Q: What does LDA on r2SCAN+rVV10 geometries give for an M-phase (P21/c) Hf<sub>0.5</sub>Zr<sub>0.5</sub>O<sub>2</sub> (-111) film with 6 layers of metal ions and vacuum on both sides (Hf and Zr in alternate planes, with 2 H2O taken up on each face, doped with 2 N for O and 1 O vacancy per 44 Å² cell, dopants in the outermost cation layer at the face with the higher vacuum level before doping) (remark: the same calculation in r2SCAN+rVV10 missed its lab check)?
A: The seg. energy w.r.t. film centre (negative = favourable) is -1.887 eV per N.

Task: estimate the r2SCAN+rVV10 result for a free-standing HfO<sub>2</sub> slab (parent phase: antipolar orthorhombic Pbca, orientation: (001), cation layers: 6) (indexed on a 10.0 × 5.2 × 5.0 Å cell, bare, doped with 2 N for O and 1 O vacancy per 52 Å² cell, dopants in the outermost cation layer) (remark: this method missed its lab check; includes a rearrangement of a face with the dopants in the middle).
Answer: seg. energy w.r.t. film centre (negative = favourable) -1.126 eV per N